DFT results

| Formula | Case | Functional | Remark | Result |
|---|---|---|---|---|
| bare W(110) surface | (cyclopentadienyl)tris(dimethylamido)hafnium adsorbed on a full inhibitor layer of butanethiol (bound by BuSH → C4H9S* + ½ H2; 6.1 per nm²), less one molecule per cell,, lateral cell area: 1.48 nm² | rev-vdW-DF2//r²SCAN+rVV10 | not checked against measurements; the reference layer relaxed to a lower form | adsorption energy for molecular (undissociated) adsorption, negative if favorable -0.55 eV |
| a-HfO2 with an OH site density of 6.7 sites/nm² | reaction O-H* + Hf(NMe2)4 → O-Hf(NMe2)3* + HNMe2 (Hf(NMe2)4 = tetrakis(dimethylamido)hafnium) at a full inhibitor layer of (3-aminopropyl)triethoxysilane (bound by APTES + H* → SiC7H18NO2* + C2H6O; 1.7 per nm²), 1.19 nm² supercell, gas pressure 10 Pa | transition-state theory on r²SCAN+rVV10 | not checked against measurements; from a constrained structure, not a true saddle; one patch of a glass that a learned potential made; the true top may be higher; with estimated vibrations | lg(A/s⁻¹) for the forward reaction of the adsorbed reactant, T = 250 °C 9.9; log10 of the first-order rate constant for reaction of the adsorbed species, in s⁻¹, at 250 °C -5.2 |
| bare Cu(111) surface | reaction [C4H9S]* + SiH3(NSi2H6) → NSi2H6* + [C4H9S]SiH3 at a full inhibitor layer of butanethiol (bound by BuSH → C4H9S* + ½ H2; 6.1 per nm²), less one molecule per cell,, lateral cell area: 1.48 nm² | optB88-vdW//r²SCAN+rVV10 | not checked against measurements; an unconfirmed saddle; other bonds change too | ΔE‡ relative to the separated reactants 1.98 eV; transition-state energy relative to the adsorbed state 2.63 eV |
| amorphous SiO2 with 4.1 OH per nm² | reaction [C6H6O3P]* + Ru(tmm)(CO)3 → [C6H6O3P]Ru(tmm)(CO)2* + CO (Ru(tmm)(CO)3 = tricarbonyl(trimethylenemethane)ruthenium) at a full inhibitor layer of phenylphosphonic acid (bound by PhPO3H2 + OH* → PC6H6O3* + H2O; 3.4 per nm²), 1.45 nm² cell | r²SCAN+rVV10 | not checked against measurements; one patch of a glass that a learned potential made; the slab has a lower form | reaction energy from the separated reactants to the adsorbed products 0.95 eV; ΔEr for non-interacting reactants going to non-interacting products 1.12 eV |
| bare Ru(0001) | reaction [C5H6O2]H* + CoCp2 → [C5H6O2]Co(C5H5)* + CpH (CoCp2 = bis(cyclopentadienyl)cobalt) at a full inhibitor layer of acetylacetone (enol) (bound by Hacac → C5H7O2* + ½ H2; 2.5 per nm²), 1.57 nm² cell, gas at 10 Pa | transition-state theory on r²SCAN+rVV10 | not checked against measurements; with estimated vibrations | log10(r_net / s⁻¹) per site at 150 °C, competing reactions neglected -13.2; log10(r_net / s⁻¹) per site at 250 °C, competing reactions neglected -10.9; log10(r_net / s⁻¹) per site at 350 °C, competing reactions neglected -9.2 |
| TiN(100) (clean surface) | reaction [C6H5N]H* + InCp → [C6H5N]In* + CpH (InCp = (cyclopentadienyl)indium) at a full inhibitor layer of aniline (bound by aniline → C6H6N* + ½ H2; 4.5 per nm²), less one molecule per cell,, lateral cell area: 1.78 nm² | r²SCAN+rVV10 | not checked against measurements | ΔE‡ relative to the separated reactants 0.86 eV; reaction energy from the separated reactants to the adsorbed products 0.10 eV; ΔEr for non-interacting reactants going to non-interacting products 0.78 eV |